crystal & symmetry & case & functional & remark & result & experiment \\
\hline
AlGaN$_{2}$ & Cm & neutral v$_{\mathrm{Al}}$ defect (site 3 of 3), 24-atom cell & DFT (LDA) & doubtful: the moment doesn't fit the electron count, so bands are partly filled on this k-mesh & calculated widest gap near the Fermi level 2.583 eV; calculated gap between filled and empty levels 0.000 eV & - \\
(11$\bar{2}$0) LiGeSi surface & R3m & 9.7 Å film & DFT-PBE & - & surface energy 0.84 J/m² & - \\
VNb$_{3}$S$_{4}$Se$_{4}$ & - & 2D slab & RPBE & doubtful & magnetic moment 0.18 μB per atom & - \\
Al$_{2}$ZnO$_{4}$ spinel & Fd$\bar{3}$m & - & AM05 & - & formation energy -2.61 eV per atom & formation enthalpy -493.6 kcal/mol (gahnite, 298 K) \\
MgTa2O6 & Pmn21 & neutral Mg vacancy, 36-atom cell & DFT-PBE & - & net spin moment of the cell 2 μB; largest spin moment on one atom 0.251 μB & - \\
BiSb$_{3}$SeTe$_{5}$ & Cm & neutral Bi$_{\mathrm{Sb}}$ defect (site 3 of 3), 30-atom cell & PBE+D3(BJ) & - & mean outward shift of the defect site's first shell of neighbours 0.051 Å; largest shift of a host atom 0.074 Å & - \\
AgIn & P3m1 & (11-20) surface, 4.9 Å film & DFT-PBE & - & density of states within about 0.2 eV of the Fermi level 0.471 states/eV per atom & - \\
(11$\bar{2}$0) MgCdSSe surface & R3m & 6.3 Å film & HSE06@PBE & - & calculated smallest direct gap 3.063 eV & - \\
Al$_{2}$Mg & Fd$\bar{3}$m & neutral v$_{\mathrm{Al}}$ defect, 48-atom cell & DFT-PBE & - & density of states within about 0.4 eV of the Fermi level 0.417 states/eV per atom & - \\
(11$\bar{2}$0) RbO$_{3}$Cl surface & R3m & 12.1 Å film & PBE+D3(BJ) & - & electron affinity 1.12 eV & - \\
AlGa$_{3}$In$_{2}$As$_{6}$ & Cm & - & optB88-vdW & - & formation energy -0.34 eV per atom & - \\
moncheite (PtTe$_{2}$) & - & - & DFT-PBE & doubtful & mean Fermi velocity 5.256 10⁵ m/s & - \\
CoRh & P4/mmm & (110) surface, 7.5 Å film & DFT (LDA) & - & density of states within about 0.2 eV of the Fermi level 1.723 states/eV per atom; spin polarisation near the Fermi level -17.92 %; largest spin moment on one atom 1.786 μB & - \\
(11$\bar{2}$0) Al$_{2}$CaSi$_{2}$ surface & P$\bar{3}$m1 & 4.1 Å film & DFT-PBEsol & - & mean distance to the nearest neighbour 2.562 Å; distance between the film's outermost nuclei 2.433 Å; shortest distance between two atoms 2.463 Å & - \\
(100) Rh2O3(II)-type In$_{2}$O$_{3}$ surface & - & 8.0 Å film & DFT-PBE & - & electron affinity 4.67 eV & In2O3 (Ia-3): electron affinity 4.5 eV \\
BiAs$_{3}$Al$_{4}$O$_{12}$ & R3m & - & DFT-PBE & - & hole mass (harmonic mean over directions) 1.465 m_e; energy of mixing from BiAlO3 and AsAlO3 in the R3m structure 11.73 meV/atom & - \\
SnMgO$_{3}$ & C2/m & - & DFT-PBE & - & mean electronic relative permittivity 3.833; long-wavelength refractive index (mean over directions) 1.958 & - \\
(10$\bar{1}$0) wurtzite InP surface & P6$_{3}$mc & 10.7 Å film & DFT (LDA) & - & mean distance to the nearest neighbour 2.484 Å; distance between the film's outermost nuclei 8.828 Å; shortest distance between two atoms 2.427 Å & - \\
GaAlAs2 & P3m1 & Sn substituting for Ga (site 3 of 3), 1 in 9 & SevenNet-l3i5 (machine-learned potential) & - & substitution energy 0.73 eV & - \\
Co$_{2}$WZr$_{3}$Si$_{3}$ & Amm2 & - & MACE-MPA-0 (machine-learned potential) & - & volume 15.5 Å³ per atom & - \\
ScMgAlO4 & Imma & - & rigid-ion Morse (force field) & - & volume 10.8 Å³ per atom & - \\
AlSc$_{5}$N$_{6}$ & P2/m & - & DFT-PBE & doubtful: it includes the strain energy of another functional's geometry & formation energy -1.73 eV per atom & - \\
(10$\bar{1}$0) beta-Sn$_{3}$N$_{4}$ surface & - & 7.6 Å film & DFT-PBEsol & - & surface energy 1.32 J/m² & - \\
B$_{2}$NP & P3m1 & - & DFT-PBE & - & calculated band gap 0.44 eV & - \\